At the LDA level, Al1 Co1 Mn1 Pt1 [F-43m] shows a total magnetic moment per atom of 1.24 μB/atom.
According to GGA-PBEsol, Co13 Rh3 [Cmm2] has a total magnetic moment per atom of 1.39 μB/atom.
At the r²SCAN level, Co2NiPd [P4/nmm] (on the lattice of Co2PtPd) shows a total magnetic moment per atom of 1.25 μB/atom.
According to TM, Fe2 Mn1 Ni8 [C2/m] has a total magnetic moment per atom of 1.26 μB/atom.
At the AM05 level, Cu3 Ni2 [Immm] (+1% biaxial strain in the (100) plane) shows a total magnetic moment per atom of 0.04 μB/atom.
According to BEEF-vdW, Fe1 Ni4 Zn3 [P4/mmm] (+2% biaxial strain in the (001) plane) has a total magnetic moment per atom of 0.45 μB/atom.
According to PBEsol+SOC, B2 plutonium monoselenide has a total magnetic moment per atom of 2.77 μB/atom.
At the GGA-PBEsol level, Fe3 Mn1 Pd1 Pt5 [Pmm2] (on the lattice of MnFe3PdNi5) (remark: doubtful) shows a total magnetic moment per atom of 0.50 μB/atom.
At the LDA level, CoAgCu2 [P2/m] shows a total magnetic moment per atom of 0.33 μB/atom.
According to r²SCAN, Ga1 Ni1 Pd1 Pt1 [Pmmm] has a total magnetic moment per atom of 0.21 μB/atom.
According to r²SCAN, Fe1 Rh4 [R-3m] (at 12 GPa) has a total magnetic moment per atom of 0.65 μB/atom.
According to GGA-PBEsol, Hf2 Mn1 Se4 [C2/m] has a total magnetic moment per atom of 0.55 μB/atom.
At the GGA-PBEsol level, Co1 Li1 Si1 Zr1 [F-43m] (on the lattice of LiZrIrSi) shows a total magnetic moment per atom of 0.00 μB/atom.
According to AM05, Au1 Co7 In4 [P-6m2] has a total magnetic moment per atom of 0.84 μB/atom.
According to GGA-PBEsol, In1 O4 Ru1 [P21/c] (+3% biaxial strain in the (001) plane) has a total magnetic moment per atom of 0.18 μB/atom.
According to r²SCAN, Ag2 Cu3 Ni4 [Imm2] has a total magnetic moment per atom of 0.18 μB/atom.
According to GGA-PBEsol, HfZrIr2Co2In2 [P-4m2] (-2.4% biaxial strain in the (001) plane, other dimensions held) has a total magnetic moment per atom of 0.23 μB/atom.
At the GGA-PBEsol level, F6 Mo1 Zn1 [I4/mmm] shows a total magnetic moment per atom of 0.25 μB/atom.
According to LDA, Ag1 Br6 Cu1 Ir1 [R3] (+1.2% biaxial strain in the (0001) plane) (remark: doubtful: the smearing may have much effect on the result) has a total magnetic moment per atom of 0.06 μB/atom.
At the r²SCAN level, Ge1 Mn1 Zn1 [P4/nmm] (remark: not the ground state) shows a total magnetic moment per atom of 1.08 μB/atom.
At the HSE level, Ta2 Te8 V1 W1 [P3m1] (-0.8% biaxial strain in the (0001) plane) (remark: doubtful: the k-mesh, or the interpolation on it, may be too coarse) shows a total magnetic moment per atom of 0.17 μB/atom.
At the WC level, Co1 Mn4 Ta5 [P4/mmm] (at 16 GPa) shows a total magnetic moment per atom of 0.15 μB/atom.
According to r2SCAN-L, SnReS4 [C2/m] (at 4 GPa) has a total magnetic moment per atom of 0.13 μB/atom.
At the GGA-PBEsol level, Co1 In1 Rh2 [I4/mmm] shows a total magnetic moment per atom of 0.65 μB/atom.